Relaxed structures from a DFT study of these cases:
- Sn on Ga's site with added H near the interface of amorphous Al2O3 on β-Ga2O3(-201)
- Sn on Ga's site near the interface of amorphous Al2O3 on β-Ga2O3(-201)

They can include metastable forms and reference structures, such as a clean host or a free molecule. Learned potentials proposed many of the starting structures, and made any amorphous part.

A periodic cell (Al48Ga59O162Sn, net moment 1 μB), relaxed in HSE06:
270
Lattice="10.5862 0 0 0.3246 10.5813 0 0 0 25.3893" pbc="T T T"
Al 0.462 9.936 0.021
Ga 5.969 8.687 0.112
Ga 3.674 6.658 0.211
Ga 9.874 2.252 0.345
Ga 7.831 0.148 0.413
Ga 1.685 4.234 0.437
O 3.374 4.856 0.802
O 5.446 6.944 0.759
O 7.607 9.079 1.013
O 0.984 2.667 1.065
O 6.204 4.018 1.146
O 0.4 5.517 1.054
O 8.393 6.134 1.149
O 4.763 9.955 1.089
O 9.591 0.469 1.164
O 6.651 1.437 1.245
O 3.882 1.909 1.227
O 2.609 7.694 1.273
O 10.488 8.496 1.3
O 1.845 10.428 1.304
O 8.809 3.387 1.395
Ga 6.45 5.888 2.001
Ga 4.338 3.764 2.069
Ga 3.213 9.278 2.15
Ga 2.073 1.602 2.22
Ga 1.037 7.191 2.234
Ga 8.689 8.028 2.172
Ga 5.064 0.795 2.405
Ga 7.266 2.903 2.466
Ga 9.374 4.95 2.464
Ga 10.841 10.112 2.616
O 2.755 3.218 3.134
O 4.932 5.316 3.099
O 7.113 7.366 3.126
O 9.893 6.719 3.244
O 3.313 0.386 3.283
O 5.503 2.524 3.318
O 7.664 4.638 3.344
O 2.071 6.034 3.415
O 4.284 8.189 3.403
O 1.484 8.834 3.394
O 9.252 9.456 3.433
O 0.619 1.081 3.466
O 6.452 10.256 3.493
O 8.321 1.769 3.585
O 10.519 3.932 3.551
Ga 3.782 6.497 3.942
Ga 5.984 8.536 3.999
Ga 7.788 0.105 4.139
Ga 10.004 2.269 4.133
Ga 1.656 4.361 4.053
Ga 3.196 0.516 5.141
Ga 9.759 6.881 5.118
Ga 5.384 2.641 5.177
Ga 7.566 4.764 5.193
Ga 1.384 8.952 5.231
O 4.895 0.956 5.704
O 7.075 3.082 5.741
O 9.268 5.208 5.714
O 0.851 7.281 5.733
O 3.065 9.432 5.743
O 4.234 3.832 5.933
O 1.499 4.487 5.92
O 6.419 5.953 5.942
O 3.671 6.603 5.854
O 8.612 8.051 5.938
O 5.863 8.704 5.885
O 7.686 0.258 5.981
O 2.068 1.712 5.952
O 9.873 2.39 5.981
O 10.802 10.159 5.984
Ga 2.686 3.246 6.95
Ga 4.86 5.375 6.919
Ga 1.902 6.231 6.94
Ga 7.059 7.486 6.939
Ga 4.103 8.349 6.926
Ga 0.503 1.143 6.96
Ga 8.106 2.029 6.999
Ga 10.291 4.147 6.972
Ga 9.226 9.591 6.962
Ga 6.252 10.482 6.96
O 9.313 0.781 7.99
O 6.547 1.444 7.994
O 0.92 2.908 7.977
O 8.732 3.573 8.001
O 3.113 5.018 7.966
O 0.35 5.663 7.995
O 5.282 7.12 7.962
O 2.527 7.781 7.955
O 7.452 9.23 7.976
O 4.713 9.891 7.972
O 1.54 0.09 8.214
O 3.721 2.196 8.216
O 5.884 4.33 8.229
O 8.08 6.428 8.225
O 10.248 8.53 8.218
Ga 1.363 8.984 8.703
Ga 3.244 0.509 8.759
Ga 5.409 2.643 8.784
Ga 7.58 4.758 8.797
Ga 9.778 6.848 8.787
Ga 9.188 0.917 9.836
Ga 0.786 3.045 9.826
Ga 3.006 5.102 9.818
Ga 5.213 7.23 9.813
Ga 7.342 9.367 9.829
O 0.293 1.37 10.4
O 2.484 3.452 10.411
O 6.875 7.691 10.433
O 9.025 9.82 10.409
O 4.651 5.607 10.468
O 5.881 0 10.621
O 3.119 0.623 10.638
O 8.038 2.107 10.638
O 10.2 4.212 10.634
O 4.072 8.453 10.625
O 1.234 9.117 10.597
O 5.296 2.771 10.661
O 7.473 4.891 10.678
O 1.803 6.26 10.65
O 9.685 6.993 10.675
Ga 1.333 0.337 11.622
Ga 6.495 1.534 11.65
Ga 4.691 10.028 11.642
Ga 3.536 2.406 11.66
Ga 8.652 3.635 11.657
Ga 5.705 4.523 11.711
Ga 0.209 5.701 11.683
Ga 7.893 6.628 11.711
Sn 2.447 7.862 11.688
Ga 10.028 8.761 11.659
O 1.984 1.821 12.649
O 10.702 10.293 12.616
O 4.733 1.165 12.728
O 6.932 3.295 12.749
O 4.138 3.938 12.675
O 6.34 6.057 12.715
O 8.519 8.176 12.68
O 2.876 9.636 12.706
O 9.709 2.58 12.847
O 9.127 5.419 12.785
O 0.683 7.557 12.822
O 7.521 0.449 12.854
O 1.298 4.684 12.872
O 5.679 8.911 12.86
O 3.509 6.795 13.032
Ga 9.217 0.902 13.365
Ga 0.811 3.003 13.407
Ga 7.365 9.361 13.436
Ga 2.977 5.087 13.499
Ga 5.219 7.26 13.511
Al 4.669 1.219 14.535
Al 6.888 3.386 14.549
Al 2.794 9.756 14.487
Al 9.141 5.501 14.61
Al 0.557 7.652 14.654
O 6.295 1.766 15.011
O 4.453 10.164 14.96
O 8.546 3.883 15.083
O 0.189 5.98 15.131
O 1.289 0.264 15.161
O 9.085 0.986 15.2
O 0.735 2.922 15.234
O 5.67 4.533 15.233
O 2.163 8.252 15.184
O 2.879 5.034 15.298
O 8.016 6.679 15.334
O 5.351 7.375 15.348
O 7.266 9.497 15.276
O 3.527 2.313 15.377
O 9.981 8.767 15.427
Al 6.445 6.067 15.949
Al 1.849 1.726 16.03
Al 7.305 0.687 16.132
Al 4.066 3.893 16.137
Al 9.64 2.742 16.225
Al 5.573 9.062 16.191
Al 10.489 10.37 16.2
Al 1.363 5.157 16.472
Al 8.455 8.303 16.452
Al 2.337 8.323 17.001
O 5.641 0.136 17.071
O 0.106 1.387 17.138
O 7.97 2.274 17.064
O 10.485 4.179 17.198
O 3.949 9.058 17.268
O 8.719 10.218 17.252
O 6.932 5.25 17.419
O 1.495 6.793 17.35
O 6.757 8.09 17.359
O 2.655 4.183 17.46
O 1.037 9.476 17.462
O 2.601 1.041 17.558
O 5.095 3.521 17.689
O 9.307 7.194 17.719
Al 4.09 0.148 17.924
Al 6.979 3.406 18.104
Al 1.073 0.441 18.301
Al 8.213 5.944 18.382
Al 0.324 7.415 18.705
Al 7.792 0.533 18.839
Al 3.815 4.12 18.753
Al 10.218 4.102 18.929
O 8.468 4.254 18.99
Al 6.631 8.27 19.132
O 6.629 1.913 19.172
O 10.699 5.745 19.564
O 2.11 7.911 19.613
O 4.367 0.446 19.669
O 4.172 5.569 19.675
O 7.482 6.805 19.735
O 4.924 8.344 19.714
O 7.55 9.63 19.718
O 9.147 0.684 19.896
O 0.464 2.87 19.863
O 10.307 8.585 19.926
O 1.167 0.175 19.964
O 3.483 2.937 20.015
Al 3.609 7.183 20.127
Al 5.216 2.067 20.283
Al 1.933 3.065 20.83
Al 1.233 9.105 20.849
Al 4.414 9.716 20.798
Al 10.526 1.271 20.915
Al 9.064 9.602 20.877
O 5.807 3.72 20.968
Al 5.028 5.3 21.349
Al 0.321 5.816 21.314
Al 7.986 6.493 21.408
O 1.661 4.656 21.671
O 9.236 5.232 21.838
O 4.094 6.865 21.805
O 2.917 9.421 21.762
O 8.651 8.027 21.925
O 10.601 10.235 21.921
O 5.408 1.473 21.972
O 1.562 1.822 21.96
O 0.908 7.318 21.996
O 6.406 6.239 22.081
O 5.546 9.321 22.079
O 9.491 2.204 22.237
O 8.147 10.54 22.322
Al 6.164 0.067 22.747
Al 5.606 3.132 22.763
O 4.286 4.405 22.764
Al 5.484 7.649 22.826
Al 8.886 3.727 22.901
Al 9.261 0.644 23.219
Al 2.646 4.757 23.171
O 7.189 3.693 23.487
Al 3.104 9.41 23.554
Al 1.733 1.718 23.683
Al 0.979 7.37 23.729
Al 8.627 8.295 23.672
O 6.918 7.971 23.981
O 3.053 0.531 24.094
O 2.054 3.407 24.145
O 2.197 6.136 24.202
O 9.867 7.04 24.231
O 4.269 8.164 24.178
O 1.527 8.951 24.253
O 0.235 1.023 24.354
O 5.271 2.412 24.401
O 9.748 4.149 24.401
O 9.417 9.725 24.398
O 6.195 10.497 24.494
O 8.261 1.666 24.669
Al 4.49 0.967 25.14
Al 6.818 2.87 25.145
Al 9.585 5.656 25.288

A periodic cell (Al48Ga59HO162Sn), relaxed in r2SCAN:
271
Lattice="10.5862 0 0 0.3246 10.5813 0 0 0 25.3893" pbc="T T T"
Al 0.462 9.931 0.018
Ga 5.971 8.678 0.119
Ga 3.683 6.653 0.206
Ga 9.881 2.249 0.333
Ga 7.827 0.142 0.404
Ga 1.693 4.23 0.441
O 3.384 4.852 0.8
O 5.451 6.937 0.767
O 7.609 9.073 1.02
O 0.984 2.665 1.07
O 6.207 4.017 1.141
O 0.403 5.512 1.05
O 8.389 6.128 1.135
O 4.767 9.952 1.08
O 9.589 0.469 1.163
O 6.656 1.433 1.24
O 3.884 1.908 1.218
O 2.609 7.693 1.255
O 10.49 8.492 1.283
O 1.849 10.43 1.29
O 8.805 3.383 1.375
Ga 6.461 5.876 2
Ga 4.346 3.757 2.065
Ga 3.213 9.274 2.143
Ga 2.081 1.597 2.213
Ga 1.04 7.184 2.218
Ga 8.694 8.019 2.167
Ga 5.07 0.788 2.401
Ga 7.273 2.892 2.464
Ga 9.383 4.943 2.453
Ga 10.842 10.113 2.611
O 2.766 3.209 3.135
O 4.944 5.303 3.105
O 7.125 7.352 3.132
O 9.897 6.713 3.228
O 3.319 0.38 3.271
O 5.51 2.517 3.31
O 7.672 4.63 3.333
O 2.071 6.03 3.396
O 4.288 8.188 3.387
O 1.494 8.83 3.375
O 9.264 9.441 3.437
O 0.633 1.072 3.47
O 10.522 3.926 3.542
O 6.458 10.251 3.486
O 8.328 1.763 3.581
Ga 3.786 6.494 3.922
Ga 1.662 4.356 4.043
Ga 5.99 8.528 3.99
Ga 7.796 0.096 4.136
Ga 10.014 2.262 4.13
Ga 3.191 0.527 5.125
Ga 9.749 6.889 5.097
Ga 5.385 2.638 5.166
Ga 7.571 4.764 5.18
Ga 1.373 8.966 5.211
O 4.888 0.957 5.706
O 9.269 5.217 5.713
O 0.84 7.294 5.719
O 3.054 9.444 5.732
O 7.068 3.091 5.751
O 3.664 6.61 5.832
O 2.057 1.725 5.926
O 4.232 3.834 5.911
O 1.495 4.495 5.908
O 6.419 5.957 5.919
O 8.602 8.064 5.912
O 5.856 8.708 5.874
O 7.68 0.267 5.977
O 9.867 2.4 5.977
O 10.79 10.173 5.962
Ga 2.685 3.241 6.929
Ga 4.864 5.372 6.886
Ga 1.898 6.242 6.902
Ga 7.066 7.487 6.917
Ga 4.095 8.356 6.889
Ga 0.501 1.148 6.951
Ga 8.106 2.03 6.993
Ga 10.29 4.153 6.966
Ga 9.224 9.595 6.952
Ga 6.249 10.485 6.955
O 3.122 5.022 7.929
O 5.277 7.113 7.925
O 9.316 0.781 7.982
O 6.549 1.448 8.003
O 0.922 2.911 7.967
O 8.73 3.573 8.009
O 0.37 5.659 8.006
O 2.535 7.775 7.953
O 7.452 9.229 7.964
O 4.719 9.873 7.984
O 1.54 0.099 8.202
O 3.719 2.203 8.21
O 8.076 6.433 8.219
O 10.242 8.532 8.206
O 5.841 4.377 8.284
Ga 1.362 8.988 8.688
Ga 3.247 0.508 8.758
Ga 5.409 2.652 8.782
Ga 7.575 4.762 8.796
Ga 9.781 6.846 8.787
Ga 2.862 5.127 9.731
Ga 5.198 7.374 9.729
Ga 9.179 0.93 9.823
Ga 0.769 3.054 9.814
Ga 7.339 9.385 9.815
O 0.279 1.388 10.407
O 2.473 3.475 10.406
O 6.855 7.705 10.426
O 9.01 9.839 10.415
O 4.545 5.718 10.548
O 5.866 0.012 10.61
O 3.111 0.657 10.642
O 8.034 2.118 10.643
O 10.19 4.232 10.628
O 1.751 6.296 10.632
O 4.04 8.505 10.608
O 1.19 9.167 10.586
O 5.309 2.795 10.673
O 7.452 4.883 10.691
O 9.654 7.006 10.68
H 4.201 6.08 11.413
Ga 1.318 0.367 11.627
Ga 6.505 1.511 11.647
Ga 3.533 2.418 11.647
Ga 8.678 3.631 11.662
Ga 0.189 5.719 11.698
Ga 7.883 6.635 11.699
Sn 2.388 7.921 11.686
Ga 9.999 8.782 11.661
Ga 4.679 10.052 11.654
Ga 5.8 4.428 11.781
O 10.704 10.293 12.64
O 4.741 1.175 12.73
O 1.993 1.837 12.666
O 4.154 3.947 12.67
O 6.331 6.048 12.707
O 8.507 8.172 12.694
O 2.875 9.667 12.721
O 6.97 3.267 12.796
O 9.117 5.414 12.794
O 0.658 7.557 12.838
O 7.521 0.447 12.865
O 9.718 2.582 12.862
O 1.3 4.695 12.874
O 3.583 6.721 12.869
O 5.669 8.914 12.863
Ga 9.218 0.904 13.381
Ga 0.816 3.014 13.425
Ga 7.359 9.361 13.448
Ga 2.975 5.072 13.518
Ga 5.234 7.265 13.533
Al 4.667 1.23 14.535
Al 2.79 9.775 14.501
Al 6.904 3.378 14.596
Al 9.133 5.507 14.617
Al 0.551 7.655 14.667
O 6.291 1.763 15.032
O 4.453 10.175 14.974
O 8.557 3.887 15.108
O 0.184 5.979 15.14
O 1.285 0.284 15.175
O 9.081 0.997 15.217
O 5.675 4.538 15.242
O 2.175 8.249 15.175
O 0.747 2.959 15.258
O 2.896 5.076 15.314
O 8.002 6.686 15.337
O 7.257 9.496 15.29
O 3.526 2.332 15.372
O 5.32 7.374 15.367
O 9.979 8.772 15.435
Al 1.854 1.749 16.046
Al 6.436 6.079 15.977
Al 7.3 0.685 16.148
Al 4.074 3.902 16.14
Al 9.637 2.751 16.246
Al 5.564 9.069 16.203
Al 10.487 10.376 16.211
Al 1.347 5.15 16.475
Al 8.454 8.303 16.459
Al 2.342 8.318 17.005
O 5.646 0.136 17.094
O 7.964 2.277 17.078
O 0.104 1.398 17.153
O 10.466 4.19 17.217
O 1.495 6.789 17.349
O 3.947 9.064 17.277
O 8.721 10.212 17.261
O 6.936 5.242 17.434
O 6.747 8.078 17.362
O 2.637 4.159 17.454
O 1.043 9.478 17.462
O 2.606 1.054 17.568
O 5.091 3.514 17.692
O 9.309 7.189 17.72
Al 4.09 0.155 17.94
Al 6.976 3.403 18.13
Al 1.077 0.444 18.31
Al 8.224 5.933 18.396
Al 3.802 4.109 18.75
Al 0.325 7.413 18.708
Al 7.792 0.529 18.848
Al 10.217 4.094 18.949
O 8.466 4.243 19.022
Al 6.626 8.263 19.138
O 6.627 1.903 19.186
O 10.703 5.741 19.568
O 2.105 7.904 19.61
O 4.366 0.443 19.683
O 4.169 5.562 19.664
O 7.484 6.801 19.74
O 4.919 8.337 19.716
O 7.546 9.624 19.723
O 9.158 0.681 19.891
O 0.475 2.859 19.865
O 10.301 8.58 19.928
O 1.178 0.162 19.971
O 3.486 2.929 20.02
Al 3.605 7.174 20.123
Al 5.213 2.061 20.291
Al 1.941 3.059 20.839
Al 4.413 9.708 20.806
Al 10.536 1.263 20.917
Al 1.231 9.095 20.862
Al 9.061 9.596 20.882
O 5.816 3.719 20.962
Al 5.032 5.295 21.344
Al 0.329 5.816 21.319
Al 7.989 6.489 21.414
O 1.667 4.653 21.675
O 9.245 5.232 21.839
O 4.09 6.856 21.803
O 2.917 9.412 21.77
O 8.65 8.027 21.933
O 10.603 10.229 21.925
O 5.401 1.471 21.98
O 1.573 1.809 21.964
O 0.913 7.326 21.994
O 6.407 6.231 22.084
O 5.554 9.31 22.081
O 9.5 2.202 22.228
O 8.148 10.552 22.306
Al 6.168 0.064 22.744
Al 5.614 3.132 22.766
O 4.293 4.401 22.762
Al 5.486 7.638 22.832
Al 8.896 3.724 22.893
Al 9.259 0.643 23.217
Al 2.655 4.751 23.177
O 7.2 3.701 23.484
Al 3.106 9.404 23.562
Al 1.744 1.71 23.688
Al 0.985 7.367 23.731
Al 8.629 8.278 23.685
O 6.92 7.954 23.99
O 3.064 0.524 24.095
O 2.069 3.397 24.15
O 2.198 6.131 24.202
O 9.872 7.029 24.227
O 4.271 8.156 24.181
O 1.525 8.95 24.251
O 0.238 1.018 24.351
O 5.281 2.413 24.403
O 9.768 4.134 24.392
O 9.413 9.72 24.394
O 6.212 10.493 24.494
O 8.264 1.661 24.655
Al 4.5 0.965 25.137
Al 6.83 2.876 25.144
Al 9.588 5.643 25.281

A periodic cell (Al48Ga59HO162Sn, charge +1, net moment 1 μB), relaxed in r2SCAN:
271
Lattice="10.5862 0 0 0.3246 10.5813 0 0 0 25.3893" pbc="T T T"
Al 0.462 9.932 0.017
Ga 5.973 8.676 0.12
Ga 3.683 6.653 0.204
Ga 9.881 2.252 0.334
Ga 7.828 0.14 0.406
Ga 1.692 4.232 0.435
O 3.38 4.854 0.814
O 5.449 6.939 0.78
O 7.604 9.075 1.034
O 0.983 2.671 1.082
O 6.208 4.015 1.148
O 0.399 5.512 1.062
O 8.389 6.128 1.145
O 4.766 9.948 1.09
O 9.59 0.468 1.171
O 3.884 1.908 1.225
O 6.655 1.429 1.254
O 2.612 7.688 1.268
O 10.488 8.49 1.293
O 1.85 10.429 1.298
O 8.813 3.38 1.395
Ga 6.462 5.876 2.003
Ga 4.345 3.756 2.068
Ga 3.214 9.273 2.142
Ga 2.082 1.597 2.214
Ga 1.04 7.181 2.217
Ga 8.694 8.018 2.169
Ga 5.074 0.786 2.399
Ga 7.274 2.891 2.465
Ga 9.386 4.94 2.455
Ga 10.843 10.111 2.611
O 4.946 5.3 3.118
O 7.127 7.349 3.147
O 2.771 3.203 3.153
O 9.897 6.711 3.238
O 3.32 0.38 3.278
O 5.511 2.517 3.318
O 7.673 4.63 3.342
O 2.067 6.032 3.413
O 4.284 8.192 3.404
O 1.493 8.829 3.382
O 9.267 9.438 3.45
O 0.635 1.068 3.481
O 6.453 10.255 3.503
O 8.323 1.767 3.598
O 10.52 3.93 3.562
Ga 3.784 6.494 3.918
Ga 1.663 4.354 4.044
Ga 5.99 8.529 3.988
Ga 7.797 0.095 4.135
Ga 10.013 2.261 4.127
Ga 3.191 0.525 5.124
Ga 9.752 6.889 5.098
Ga 5.386 2.637 5.167
Ga 7.573 4.764 5.181
Ga 1.373 8.966 5.21
O 4.884 0.961 5.72
O 9.266 5.222 5.729
O 0.838 7.298 5.733
O 3.051 9.447 5.746
O 7.064 3.096 5.765
O 3.666 6.608 5.839
O 2.061 1.721 5.938
O 4.236 3.831 5.927
O 1.499 4.495 5.915
O 6.423 5.954 5.934
O 8.607 8.061 5.923
O 5.856 8.706 5.881
O 7.681 0.264 5.981
O 9.869 2.399 5.981
O 10.794 10.17 5.974
Ga 2.686 3.239 6.932
Ga 4.866 5.372 6.89
Ga 1.901 6.241 6.9
Ga 7.069 7.487 6.919
Ga 4.097 8.354 6.886
Ga 0.502 1.147 6.951
Ga 8.108 2.029 6.99
Ga 10.293 4.152 6.963
Ga 9.225 9.595 6.952
Ga 6.25 10.483 6.953
O 3.122 5.026 7.937
O 5.275 7.114 7.933
O 9.316 0.782 7.983
O 6.552 1.445 8.007
O 0.924 2.912 7.97
O 8.734 3.571 8.013
O 0.374 5.658 8.013
O 2.537 7.773 7.96
O 7.451 9.229 7.967
O 4.721 9.87 7.991
O 1.541 0.099 8.207
O 3.72 2.204 8.218
O 8.077 6.434 8.225
O 10.242 8.532 8.21
O 5.841 4.378 8.291
Ga 1.363 8.989 8.68
Ga 3.249 0.507 8.752
Ga 5.412 2.651 8.778
Ga 7.577 4.76 8.791
Ga 9.783 6.846 8.78
Ga 2.864 5.128 9.734
Ga 5.198 7.375 9.731
Ga 9.179 0.932 9.822
Ga 0.768 3.052 9.814
Ga 7.341 9.389 9.814
O 0.281 1.386 10.398
O 2.472 3.479 10.399
O 6.854 7.708 10.418
O 9.014 9.839 10.406
O 4.541 5.725 10.538
O 5.865 0.012 10.604
O 3.113 0.652 10.635
O 8.033 2.12 10.636
O 10.194 4.235 10.621
O 1.762 6.302 10.632
O 4.037 8.499 10.608
O 1.2 9.158 10.578
O 5.311 2.795 10.666
O 7.454 4.883 10.684
O 9.661 7.006 10.671
H 4.204 6.08 11.409
Ga 1.32 0.369 11.621
Ga 6.507 1.511 11.647
Ga 3.535 2.42 11.64
Ga 8.681 3.632 11.661
Ga 0.191 5.721 11.696
Ga 7.884 6.635 11.692
Sn 2.39 7.923 11.688
Ga 10 8.782 11.652
Ga 4.681 10.053 11.654
Ga 5.806 4.425 11.777
O 1.994 1.841 12.648
O 4.153 3.957 12.649
O 10.706 10.293 12.622
O 4.741 1.177 12.72
O 6.323 6.053 12.684
O 8.507 8.173 12.678
O 2.876 9.661 12.713
O 7.529 0.44 12.847
O 9.726 2.576 12.845
O 6.972 3.267 12.788
O 9.117 5.416 12.781
O 0.668 7.555 12.827
O 5.676 8.91 12.847
O 1.306 4.692 12.859
O 3.584 6.723 12.852
Ga 9.222 0.902 13.379
Ga 0.819 3.014 13.422
Ga 7.362 9.361 13.448
Ga 2.976 5.073 13.514
Ga 5.235 7.266 13.528
Al 4.668 1.228 14.533
Al 2.791 9.775 14.5
Al 6.908 3.378 14.597
Al 9.134 5.509 14.613
Al 0.555 7.656 14.669
O 6.295 1.759 15.014
O 4.458 10.171 14.954
O 8.565 3.887 15.089
O 0.187 5.977 15.123
O 1.287 0.292 15.156
O 9.083 0.994 15.207
O 0.751 2.964 15.249
O 5.678 4.542 15.229
O 2.178 8.249 15.168
O 2.901 5.079 15.303
O 8.001 6.689 15.32
O 7.257 9.495 15.281
O 3.526 2.335 15.358
O 5.32 7.374 15.353
O 9.978 8.773 15.424
Al 1.855 1.75 16.042
Al 6.44 6.083 15.975
Al 7.297 0.69 16.148
Al 4.077 3.902 16.135
Al 9.638 2.756 16.243
Al 5.563 9.07 16.2
Al 10.485 10.377 16.209
Al 1.348 5.15 16.473
Al 8.455 8.304 16.459
Al 2.342 8.319 17.007
O 5.642 0.139 17.079
O 0.106 1.402 17.142
O 7.959 2.286 17.056
O 10.467 4.191 17.21
O 1.489 6.79 17.337
O 3.949 9.066 17.266
O 8.718 10.214 17.255
O 2.642 4.16 17.442
O 6.943 5.241 17.424
O 6.743 8.074 17.353
O 1.045 9.486 17.45
O 2.608 1.055 17.56
O 5.093 3.516 17.683
O 9.308 7.187 17.713
Al 4.091 0.156 17.939
Al 6.977 3.401 18.125
Al 1.077 0.449 18.307
Al 8.228 5.928 18.395
Al 3.803 4.107 18.745
Al 0.324 7.406 18.709
Al 7.789 0.519 18.855
Al 10.218 4.088 18.946
O 8.467 4.236 19.015
Al 6.623 8.253 19.136
O 6.627 1.898 19.175
O 10.701 5.736 19.565
O 2.104 7.901 19.599
O 4.369 0.439 19.68
O 4.168 5.559 19.661
O 7.485 6.793 19.737
O 4.918 8.333 19.714
O 7.545 9.614 19.721
O 9.156 0.675 19.894
O 0.477 2.852 19.859
O 10.301 8.576 19.925
O 1.177 0.159 19.967
O 3.487 2.925 20.012
Al 3.603 7.17 20.123
Al 5.215 2.058 20.29
Al 1.943 3.054 20.835
Al 4.413 9.704 20.805
Al 10.535 1.259 20.917
Al 1.232 9.092 20.858
Al 9.062 9.588 20.884
O 5.817 3.714 20.959
Al 5.031 5.292 21.341
Al 0.328 5.81 21.317
Al 7.989 6.483 21.413
O 1.666 4.647 21.673
O 9.245 5.227 21.842
O 4.088 6.852 21.803
O 2.915 9.407 21.768
O 8.65 8.021 21.932
O 10.604 10.224 21.927
O 5.403 1.467 21.98
O 1.573 1.806 21.962
O 0.915 7.319 21.992
O 6.407 6.228 22.083
O 5.548 9.306 22.086
O 9.5 2.199 22.232
O 8.147 10.543 22.312
Al 6.165 0.059 22.747
Al 5.613 3.129 22.763
O 4.293 4.396 22.761
Al 5.485 7.633 22.832
Al 8.896 3.722 22.896
Al 9.259 0.639 23.217
Al 2.654 4.747 23.173
O 7.198 3.699 23.486
Al 3.105 9.399 23.559
Al 1.743 1.707 23.685
Al 0.984 7.363 23.73
Al 8.628 8.278 23.682
O 6.92 7.952 23.994
O 3.061 0.519 24.098
O 2.068 3.394 24.151
O 2.194 6.123 24.21
O 9.871 7.029 24.231
O 4.269 8.148 24.187
O 1.526 8.945 24.256
O 0.238 1.018 24.357
O 5.277 2.413 24.405
O 9.764 4.13 24.404
O 9.411 9.719 24.401
O 6.21 10.491 24.501
O 8.262 1.664 24.666
Al 4.496 0.965 25.136
Al 6.827 2.876 25.14
Al 9.585 5.645 25.284
